DFT (r2SCAN) run on LaRh3SnB in Cmcm, orthorhombic finished: field gradient Vzz (La) = 6.52 ×10²¹ V/m², field gradient's asymmetry (La) = 0.02, quadrupole coupling size (La) = 32.5 MHz, highest NQR line (La) = 6.96 MHz, field gradient Vzz (Sn) = -17.2 ×10²¹ V/m², field gradient's asymmetry (Sn) = 0.08
DFT (r2SCAN) run on Ta5Mo4Pd in P4/mmm finished: mean Bader basin volume (Ta) = 15.4 Å³, mean Bader basin volume (Mo) = 17.7 Å³, mean Bader basin volume (Pd) = 19.1 Å³